{"formula": "one Ga atom on free-standing monolayer 1H-WS2 with two S vacancies, one in each face and as close as they can be", "xc": "r2SCAN+rVV10", "remark": "this method missed its lab check", "depth of the deepest binding site below the free-atom energy (positive if bound) [eV]": 2.22, "ETS − E_free atom for penetration through the sheet [eV]": 1.38, "energy relative to bulk Ga at its deepest site [eV]": 0.81, "energy relative to bulk Ga at the transition state for passing through [eV]": 4.41, "ΔE_min (ref. adatom on pristine sheet) [eV]": -1.26, "energy change from an adatom on the pristine sheet to the transition state for crossing the sheet [eV]": 2.34}